| crystal | symmetry | system | functional | remark | result |
|---|---|---|---|---|---|
| bulk 2H-MoS2 | - | migration of the Zn interstitial, q=0 | CCSD(T) embedded in RPA+ | The program warned of gap_may_close; this method missed its lab check | migration energy within the (0 0 1) plane 0.95 eV |
| rubidium gold uranium selenide (RbAuUSe3) | Cmcm | (011) facet, terminated by Au over Se | r2SCAN+rVV10 | - | E_surf 0.6 J/m² |
| InCuTeS | I212121 | (011) facet, terminated by Te over In, from the bulk band edges | HSE06 | - | VBM depth below vacuum 5.2 eV |
| potassium niobium selenide (K3NbSe4) | Pnma | Nb-site Ti, in the growth environment that most promotes this defect | r2SCAN+rVV10 with HSE06 band edges | further charges may be stable | formation energy (EF = Eg/2) -0.02 eV |
| D019 Rh3Mo | P63/mmc | (10-10) facet, terminated by 2 Rh over MoRh | r2SCAN | - | half the trace of the surface stress tensor (tensile positive) 2.5 N/m |
| sodium copper fluoride (NaCuF3) | P21/c | (111) facet, terminated by 2 F over F, from the bulk band edges | r2SCAN | - | electron affinity 5.3 eV |
| yttrium zirconium nitride (Y5Zr3N8) | R-3m | (01-12) facet, terminated by Y2Zr2N4 over Y3ZrN4 | r2SCAN | - | vacuum work function 1.8 eV |
| beta-Ga2O3 | - | Al–Cl complex (Al_Ga–Cl_O) | r2SCAN | - | binding energy Eb (> 0 is attractive) for Al_Ga^× + Cl_O^• -> (Al_Ga–Cl_O)^• -0.06 eV |